| Compound | Symmetry | System | Theory | Remark | Result | measured |
|---|---|---|---|---|---|---|
| BiGaMg4 | R-3m, No. 166 | - | PBE | - | average DOS within approximately ±0.4 eV of the Fermi level 0.176 states/eV per atom | - |
| TaReSi4 | C2/m | (100) surface, 11.9 Å film | WC | doubtful: it includes the strain energy of another functional's geometry | specific surface energy 2.4 J/m² | - |
| Pt3SSe5 | P3m1, No. 156 | In_Pt (site 2 of 3), 1 in 12 | rev-vdW-DF2 | - | substitution energy E_sub -0.3 eV | - |
| wurtzite AlP | P63mc | (11-20) surface, 7.7 Å film | LDA | - | calculated energy band gap 1.8 eV | bulk AlP (cubic, F-43m): band gap = 2.4 eV (298 K) |
| epsilon-Cu3Sn | Pmmn | (100) surface, 8.4 Å film | PET-OMat-S (machine-learned potential) | - | specific surface energy 1.0 J/m² | - |
| GaB2P3 | I-4m2, No. 119 | Si_P (next to 2 B), 1 in 15 | RPBE | doubtful: it includes the strain energy of another functional's geometry | substitution energy E_sub 0.9 eV | - |
| BiIn | - | (110)-oriented film, about 10 Å thick, with P for the outermost Bi | PBE | - | electron affinity 4.7 eV | - |
| pyrite-type PdSe2(110) | - | 6.7 Å film | optB88-vdW | - | average DOS within approximately ±0.2 eV of the Fermi level 0.578 states/eV per atom | - |
| PdF4(100) | I41md, No. 109 | 6.6 Å film | HSE06@PBE | - | ionisation energy 10.3 eV | - |
| NbVN2(11-20) | P-6m2, No. 187 | 5.7 Å film | PET-OMat-S (machine-learned potential) | - | specific surface energy 2.5 J/m² | - |
| 2H-WSe2 | - | Cl_Se, 1 in 16 | PBE+D3(BJ) | doubtful: the cell may not be fully relaxed | unit-cell edge length c 12.76 angstrom; average distance from the impurity site to the 3 nearest atoms 2.497 angstrom; change in average atomic volume -1.156 % | - |
| ordered Ge0.625Si0.375 | P3m1, No. 156 | - | rev-vdW-DF2 | - | ΔE_f 0.0 eV atom⁻¹ | - |
| AlFe2B2(100) | Cmmm, No. 65 | 7.2 Å film | r2SCAN | - | average DOS within approximately ±0.2 eV of the Fermi level 0.494 states/eV per atom; spin polarization P close to the Fermi level -21.44 %; largest on-site spin moment 1.970 μ_B | - |
| In(001) | Im-3m, No. 229 | 7.6 Å film | PBE | doubtful | average DOS within approximately ±0.2 eV of the Fermi level 0.403 states/eV per atom | - |
| AgCuIn4 | I422 | Mg substituting for Ag, 25% Mg | PBEsol | - | average DOS within approximately ±0.4 eV of the Fermi level 0.371 states/eV per atom | - |
| Ga3In2PAs4(100) | I-4m2, No. 119 | 8.2 Å film | PBEsol | - | mean nearest-neighbour distance 2.468 angstrom; vertical distance between the film's topmost and bottommost nuclei 6.807 angstrom; minimum distance between any two atoms 2.421 angstrom | - |
| CoNiGeSi | P21/m | (001) surface, 5.8 Å film | LDA | doubtful: it includes the strain energy of another functional's geometry | specific surface energy 2.1 J/m² | - |
| CuPt-ordered GaP0.5As0.5 | R3m, No. 160 | Te_As, 1 in 7 | PET-OMAD-S (machine-learned potential) | - | substitution energy E_sub 0.3 eV | - |
| Ga4In2AsP5 | Cm, No. 8 | - | LDA | doubtful: it includes the strain energy of another functional's geometry | mixing energy relative to InGa2P3 and InGa2As3 in the Cm structure 4.329 meV per atom | - |
| Co2Ni2Cu | Immm | (001) surface, 6.2 Å film | PBEsol | - | average DOS within approximately ±0.2 eV of the Fermi level 1.273 states/eV per atom; spin polarization P close to the Fermi level -76.49 %; largest on-site spin moment 1.853 μ_B | - |
| ordered In0.5Ga0.5Sb | P3m1, No. 156 | - | PET-MAD-S 1.6+D3(BJ) (machine-learned potential) | - | K_0 46 GPa | - |
| Co3S4 | Fd-3m | P substituting for S, 6.25% P | LDA | - | average DOS within approximately ±0.4 eV of the Fermi level 0.674 states/eV per atom | - |
| ordered Ge0.5Si2.5N4 | I-4, No. 82 | Bi_Si (site 2 of 2), 1 in 20 | MACE-MPA-0 (machine-learned potential) | - | substitution energy E_sub 5.7 eV | - |
| cubic TiBaO3 | - | - | LDA | - | cell parameter a 3.946 angstrom; density 6.301 g/cc; mean nearest-neighbour distance 2.137 angstrom; mean Ti–neighbor distance (6 nearest neighbors) 1.973 angstrom | a = 4.01 Å (cubic perovskite, just above 120 C), density = 6 g/cm³ (cubic perovskite) |